DFT results

| crystal | symmetry | system | theory | remark | surface energy [J/m2] |
|---|---|---|---|---|---|
| Hg2InSe (mercury indium selenide) | C2/m, #12 | (110)-oriented surface, film thickness 3.9 Å | DFT (PBEsol) | - | 0.22 |
| Ag3Cu2Al3 intermetallic | R3m, #160 | (11-20)-oriented surface, film thickness 7.1 Å | HSE06 hybrid DFT | doubtful: it includes the strain energy of another functional's geometry | 0.99 |